O atom transfer from adsorbed MoO₂Cl₂ to the Si-terminated Mo₅Si₃(110) surface, leaving MoOCl₂*
functional: r²SCAN+rVV10//rev-vdW-DF2
remark: the same calculation in rev-vdW-DF2 missed its lab check; the saddle has no imaginary mode on a rigid slab; the barrier may be too low, as DFT didn't follow the whole path; it probably has a faster way to split
transition-state energy relative to the adsorbed reactant: 0.26 eV
apparent activation energy relative to the gas-phase reactant: -2.76 eV

a-Ta₂O₅ with an OH site density of 4.7 sites/nm², reaction Ru(EtCp)2 → Ru(EtCp)* + EtCp* (Ru(EtCp)2 = bis(ethylcyclopentadienyl)ruthenium), 1.27 nm² cell, gas at 10 Pa
functional: transition-state theory on rev-vdW-DF2//r²SCAN+rVV10
remark: this method missed its lab check on sticking probabilities; a lower path may exist; one patch of a glass that a learned potential made; the slab has a lower form; with estimated vibrations
common logarithm of the forward reaction rate coefficient (per second, from the adsorbed state) at 250 °C: -17.3

the 180° domain wall on (11-20) in wurtzite Al0.667Ga0.333N, the armchair inversion boundary, one random arrangement of 240 sites
functional: r²SCAN+rVV10
monodomain lattice parameter a: 3.127 angstrom
cell length c (monodomain): 5.048 angstrom

beta-Si₃N₄ (P6₃/m, hexagonal), nearest-neighbor C_{N}–B_{Si} pair, in its lowest form at each charge
functional: hybrid DFT (HSE06)
remark: not checked against measurements
algebraically smallest eigenvalue of Pij, the elastic dipole tensor, in the 0 charge state (positive if the crystal expands): -25.0 eV
second-largest principal component of the elastic dipole tensor for charge state 0 (positive if the defect expands the lattice): -3.0 eV
maximum eigenvalue of the elastic dipole tensor Pij for q = 0 (positive = expansive): -1.7 eV

amorphous phase of InGaZnO₄ (270 K/ps quench), Zn atom (bonded to 4 O; 3.54 Å from the defect) at interstitial H (charge -1; as H on metal; nearest metals Zn at 1.6 Å, In at 1.8 Å, Ga at 2.5 Å, Zn at 3.0 Å and In at 3.2 Å)
functional: DFT (r2SCAN)
remark: such values missed their lab check; a learned potential made the glass; usually not the lowest form at this charge
electric quadrupole interaction constant C_Q(⁶⁷Zn): 20.0 MHz
electric field gradient asymmetry parameter: 0.52

dissociation step *CCC(C)O → *CCO + *C2 on the (10-11) facet of Ru
functional: r²SCAN+rVV10//rev-vdW-DF2
remark: the same calculation in rev-vdW-DF2 missed its lab check
transition-state energy relative to the adsorbed reactant: 0.69 eV

Ge-doped rocksalt GaN with Ge on 12.5% of cation sites and charge-compensating cation vacancies on 4.17%, stress-free, one quasi-random Ga40Ge6N48 cell
functional: r²SCAN+rVV10
effective CN of Ga: 5.8
mean Ga bond length: 2.095 angstrom
effective CN of Ge: 5.7
mean Ge bond length: 2.011 angstrom
effective CN of N: 5.5
mean N bond length: 2.083 angstrom

vacancy of Mo beside an adatom of H in free-standing monolayer 2H-MoSe₂
functional: hybrid DFT (HSE06)
remark: such values missed their lab check
E(-/2-) - E_VBM: 2.03 eV
E_CBM - E(-/2-): -0.05 eV
position of the -1/-2 defect transition level relative to E_vac: -3.70 eV

appearance of F⁺ from gaseous InF(NH₂) under electron impact (co-products: In(NH₂) + 2 e⁻)
functional: r²SCAN-D4//ωB97X-D3(BJ)
remark: not checked against measurements
thermodynamic energy threshold E_thr at 0 K: 20.86 eV

amorphous In-Ga-Zn oxide (In:Ga:Zn = 3:1:2), O atom (neighbours Ga at 1.84 Å (which has 4 O), In at 2.08 Å (5 O), In at 2.23 Å (6 O); 3.3 Å from the defect) at an O vacancy holding one H (charge 0; as H on metal; the missing O was bonded to 2 In, 1 Ga and 1 Zn; nearest metals Zn at 1.9 Å, Ga at 2.0 Å, In at 2.1 Å, In at 2.2 Å and Ga at 3.7 Å)
functional: DFT (r2SCAN)
remark: not checked against measurements; a learned potential made the glass; it may ionize in a larger cell; this form is never the stable one in HSE06
Fermi contact coupling A_iso of ¹⁷O: -51.7 MHz
¹⁷O hyperfine tensor eigenvalue closest to zero: -45.8 MHz
intermediate-magnitude principal value of the ¹⁷O hyperfine tensor: -46.1 MHz
principal value of A(¹⁷O) with the largest magnitude: -63.3 MHz

a-SiO₂ with an OH site density of 4.1 sites/nm², reaction O-[C3H9Si]* + RuCp2 → O-Ru(C5H5)* + [C3H9Si]C5H5 (RuCp2 = bis(cyclopentadienyl)ruthenium) at a full inhibitor layer of (dimethylamino)trimethylsilane (bound by SiMe3(NMe2) + H* → SiC3H9* + C2H7N; 2.8 per nm²), 1.45 nm² cell, gas at 10 Pa
functional: transition-state theory on ωB97M-V//r²SCAN+rVV10
remark: not checked against measurements; a higher saddle may lie on the way; one patch of a glass that a learned potential made; the slab has a lower form; with estimated vibrations
log10(r_net / s⁻¹) per site at 150 °C, competing reactions neglected: -44.0
log10(r_net / s⁻¹) per site at 250 °C, competing reactions neglected: -35.8
log10(r_net / s⁻¹) per site at 350 °C, competing reactions neglected: -30.1

gaseous B(NMe2), name: (dimethylamido)boron
functional: binary-encounter-Bethe (BEB) theory on Hartree-Fock orbitals with an ωB97M-V threshold
remark: not checked against measurements
total cross section for ionization by electron impact at 10 eV: 0.326 Å²
total cross section for ionization by electron impact at 12 eV: 0.854 Å²
total cross section for ionization by electron impact at 15 eV: 1.68 Å²
total cross section for ionization by electron impact at 20 eV: 3.51 Å²
total cross section for ionization by electron impact at 30 eV: 6.43 Å²
total cross section for ionization by electron impact at 50 eV: 8.87 Å²

CHOH adsorbed on Mo(110) precovered with 5.3 Cl per nm², 1.12 nm² cell
functional: r²SCAN+rVV10//rev-vdW-DF2
remark: the same calculation in rev-vdW-DF2 missed its lab check on clean surfaces
formation energy w.r.t. CH₄(g) + H₂O(g) + H₂(g): 1.47 eV

tetragonal Nb₅Si₃ (I4/mcm, tetragonal), r2SCAN structure
functional: HSE06 + Boltzmann transport with a constant mean free path
remark: the same calculation in r2SCAN missed its lab check
single-band carrier concentration at 295 K from the absolute value of the mean RH: 1.20 ×10²² cm⁻³
295 K Hall mobility per nm of MFP: 2.96 cm2/V·s

vacuum-separated ZrO₂ (011) slab containing 8 cation planes and constructed from the non-centrosymmetric orthorhombic structure (space group Pca2_1), polar axis c, with 1 × (O replaced by N on the positive face and H⁺ added on the negative face) per 38 Å² cell
functional: r²SCAN+rVV10
remark: not checked against measurements
average bond length in cation layer 7 from the positive polar surface: 2.154 angstrom
average bond length in cation layer 8 from the positive polar surface: 2.095 angstrom

gaseous SeCl(NHMe)
functional: PBE0-D3(BJ)
coordination bond length Se-Cl, central atom to ligand: 2.215 angstrom
coordination bond length Se-N, central atom to ligand: 1.776 angstrom
q(Se) of the central atom, IAO: 0.42 e
q_Bader(Se), central atom: 0.71 e